Simulation summary

Calculations on the decomposition of SiCl4* to SiCl3* + Cl* on the Ni/Si termination of NiSi(111) in the presence of preadsorbed nickel (7.8 atoms/nm²) (1.16 nm² cell) with harmonic transition-state theory on r2SCAN+rVV10//rev-vdW-DF2 (remark: the same calculation in rev-vdW-DF2 missed its lab check on clean surfaces' barriers; DFT didn't follow the whole path; may be too fast, as any rise to the separated fragments isn't counted) yield a 200 °C forward rate constant, log10(k/s⁻¹) of 11.3, a 300 °C forward rate constant, log10(k/s⁻¹) of 11.5, a 400 °C forward rate constant, log10(k/s⁻¹) of 11.6 and a base-10 logarithm of the reactive sticking coefficient at 300 °C of 0.0.

Calculations on gaseous YEt2(NH2) (name: amidodiethylyttrium) with B2GP-PLYP-D3(BJ)//ωB97X-D3(BJ) (remark: not checked against measurements) yield a first vertical ionization energy of 7.64 eV, an IP_ad (cation rearranges during geometry optimization) of 6.95 eV, an AEA (anion rearranges) of 0.41 eV and a vertical detachment energy of the rearranged anion of 0.76 eV.

Calculations on SiBr3* dissociation to SiBr2* + Br* over Si-terminated HfSi(210) (lattice constants b < c < a) with harmonic transition-state theory on optB88-vdW//rev-vdW-DF2 (remark: the same calculation in rev-vdW-DF2 missed its lab check on barriers) yield a 200 °C forward rate constant, log10(k/s⁻¹) of 12.2, a 300 °C forward rate constant, log10(k/s⁻¹) of 12.2, a 400 °C forward rate constant, log10(k/s⁻¹) of 12.3 and a log10 of the reverse reaction rate per site in s⁻¹ at unit coverages and 300 °C of 8.1.

With RPBE//rev-vdW-DF2, we obtain for the reaction CH2CH(CH)O* → CHCH(CH)O* + H* on Ir(100) (remark: not checked against measurements) a ΔE_rxn (species adsorbed separately) of -0.06 eV.

Calculations on the Al-F pair (Al on Ru's site and F off-centre on a vacant Ru site) in elemental ruthenium (space group P63/mmc, no. 194) (96-site supercell) with PBEsol on rescaled r2SCAN geometries (remark: not checked against measurements; may include binding to the vacancy beside F; the interaction reaches far, so further shells and periodic images may matter; only an order of magnitude, with no vibrational entropy) yield a log10 of the equilibrium association constant K = [XY]/([X][Y]) in dilute solution at 100 °C (pair and free-solute concentrations per host atom) of 10.7 and a log10 of the equilibrium association constant K = [XY]/([X][Y]) in dilute solution at 400 °C (pair and free-solute concentrations per host atom) of 6.2.

With ωB97X-D3(BJ), we obtain for the initial complex of MoH2(O)Cl2 with BH3 on the gas-phase ligand-exchange pathway to MoH3(O)Cl + BH2Cl (singlet) a MBO of the extra H–B bond between the two reactants of 0.48 and a sum of Hirshfeld charges on the atoms of the first reactant of 0.07 e.

With HSE06 on r2SCAN geometries, we obtain for an O atom (bonded to 2 In, 1 Ga and 1 Zn; 3.62 Å from the defect) at an O vacancy (charge +2; the missing O was bonded to 3 In and 1 Ga; nearest metals In at 2.0 Å, In at 2.2 Å, Ga at 2.4 Å, In at 2.8 Å and Zn at 3.6 Å) in InGaZnO4 (amorphous, low density, 4.75 g/cm³) (remark: such values missed their lab check; a learned potential made the glass; includes a lasting rearrangement of the glass) a ¹⁷O quadrupole coupling C_Q (eQV_zz/h) of 3.07 MHz.

With LAK on r2SCAN geometries, we obtain for an O atom (bonded to 1 In and 3 Zn; 3.16 Å from the defect) at an O vacancy holding two H (charge +2; as one H on metal and a hydroxyl; the missing O was bonded to 2 In and 2 Zn; nearest metals Zn at 1.9 Å, In at 2.4 Å, Zn at 2.7 Å, In at 2.7 Å and Zn at 3.1 Å) in amorphous ternary oxide containing indium and zinc in a mole ratio of 1 to 2 (remark: such values missed their lab check; a learned potential made the glass) a ¹⁷O quadrupole coupling C_Q (eQV_zz/h) of -2.33 MHz.